{"formula": "the gas-phase dissociation TeMe(CF3) → Te(CF3) + CH3", "xc": "PBE0-D3(BJ)//ωB97X-D3(BJ)", "remark": "not checked against measurements", "bond strength (BDE, 0 K) [eV]": 2.33}
{"formula": "the gas-phase dissociation ZrMeF3 → ZrF3 + CH3", "xc": "r²SCAN-D4//ωB97X-D3(BJ)", "remark": "not checked against measurements", "bond strength (BDE, 0 K) [eV]": 2.97}
{"formula": "the gas-phase dissociation TiCl3I → TiCl3 + I", "xc": "B2GP-PLYP-D3(BJ)//ωB97X-D3(BJ)", "remark": "not checked against measurements", "bond strength (BDE, 0 K) [eV]": 2.71}
{"formula": "gas-phase dissociation SiEt2Cl2 → SiEtCl2 + C2H5", "xc": "r²SCAN-D4//ωB97X-D3(BJ)", "remark": "not checked against measurements", "bond strength (BDE, 0 K) [eV]": 3.45}
{"formula": "reaction BiH2(g) → BiH(g) + H(g)", "xc": "PBE0-D3(BJ)//ωB97X-D3(BJ)", "remark": "not checked against measurements", "bond strength (BDE, 0 K) [eV]": 2.10}
{"formula": "gas-phase dissociation ZnMeF → ZnMe + F", "xc": "CCSD(T)//ωB97X-D3(BJ)", "remark": "not checked against measurements", "bond strength (BDE, 0 K) [eV]": 5.63}
{"formula": "the gas-phase dissociation TeMe → Te + CH3", "xc": "B2GP-PLYP-D3(BJ)//ωB97X-D3(BJ)", "remark": "not checked against measurements", "bond strength (BDE, 0 K) [eV]": 2.19}
{"formula": "cleavage of the InH2–AsH3 bond in gas-phase InH2(AsH3)", "xc": "CCSD(T)//ωB97X-D3(BJ)", "remark": "not checked against measurements", "bond strength (BDE, 0 K) [eV]": 0.25}
{"formula": "reaction CoH2Cl(g) → CoHCl(g) + H(g)", "xc": "ωB97M-V//ωB97X-D3(BJ)", "remark": "not checked against measurements; a ground state's spin is unsure; a species has a lower, rearranged form", "bond strength (BDE, 0 K) [eV]": 0.69}
{"formula": "the gas-phase dissociation TeMeCl → TeMe + Cl", "xc": "r²SCAN-D4//ωB97X-D3(BJ)", "remark": "not checked against measurements", "bond strength (BDE, 0 K) [eV]": 2.63}
{"formula": "the gas-phase dissociation Mo(CO)5(PF3) → Mo(CO)5 + PF3", "xc": "ωB97M-V//ωB97X-D3(BJ)", "remark": "not checked against measurements", "bond strength (BDE, 0 K) [eV]": 1.59}
{"formula": "gas-phase dissociation InMe(vinyl) → InMe + C2H3", "xc": "PBE0-D3(BJ)//ωB97X-D3(BJ)", "remark": "not checked against measurements", "bond strength (BDE, 0 K) [eV]": 1.44}
{"formula": "cleavage of the ZnCl2–C2H4 bond in gas-phase ZnCl2(C2H4)", "xc": "PBE0-D3(BJ)//ωB97X-D3(BJ)", "remark": "not checked against measurements", "bond strength (BDE, 0 K) [eV]": 0.35}
{"formula": "the gas-phase dissociation HfI2 → HfI + I", "xc": "CCSD(T)//ωB97X-D3(BJ)", "remark": "not checked against measurements; includes a large, rough spin-orbit shift", "bond strength (BDE, 0 K) [eV]": 3.69}
{"formula": "cleavage of the GeH3–NH2 bond in gas-phase GeH3(NH2)", "xc": "CCSD(T)//ωB97X-D3(BJ)", "remark": "not checked against measurements", "bond strength (BDE, 0 K) [eV]": 3.56}
{"formula": "reaction CHClBr(g) → CHCl(g) + Br(g)", "xc": "B2GP-PLYP-D3(BJ)//ωB97X-D3(BJ)", "remark": "not checked against measurements; a ground state's spin is unsure", "bond strength (BDE, 0 K) [eV]": 3.01}